## diamond cubic Si (Fd-3m), Ge on Si's site next to Te on Si's site, charge +1, spin 1/2, about C3v symmetry, nucleus: Te with 3 Si at 2.63 to 2.64 Å and 1 Ge at 2.73 Å, part of the defect, 2.73 Å from the atom with the most spin
HSE06 results
remark: probably depends on the cell's size; sensitive to the k-mesh; the isotropic part lacks core polarization; in a test radical the isotropic part was over 25% off the all-electron value
isotropic ¹²⁵Te hyperfine coupling a: -3526 MHz
axial ¹²⁵Te hyperfine coupling b (A∥ = a + 2b): 2.92 MHz